Simulation summary

Within PET-OMat-S (machine-learned potential), RuCo3Ni in R3m, no. 160 is found to have a G_Hill of 104.2 GPa, a Hill-averaged Young's modulus of 265.9 GPa, a C11 of 375.7 GPa, a C12 of 140.9 GPa, a C13 of 95.75 GPa and a C33 of 370.4 GPa. BaMg2Ag4 in I4/mmm, no. 139 was studied in SevenNet-0 (machine-learned potential), where its G_Hill equals 14.26 GPa, its Hill-averaged Young's modulus equals 38.83 GPa, its C11 equals 71.94 GPa, its C12 equals 43.43 GPa, its C13 equals 26.08 GPa and its C33 equals 83.94 GPa. Within PET-OMat-S (machine-learned potential), Ta5Cr4Co in P4/mmm is found to have a G_Hill of 68.63 GPa, a Hill-averaged Young's modulus of 185.8 GPa, a C11 of 340.6 GPa, a C12 of 151.2 GPa, a C13 of 142.8 GPa and a C33 of 348.8 GPa. Within EAM (force field), Pt3Au7 in Amm2, no. 38 is found to have a G_Hill of 31.71 GPa, a Hill-averaged Young's modulus of 89.88 GPa, a Poisson's ratio (Hill) of 0.417, an isotropic aggregate VP of 3.349 km/s, a shear sound speed (polycrystalline) of 1.262 km/s and a θD from elastic constants of 167.8 K.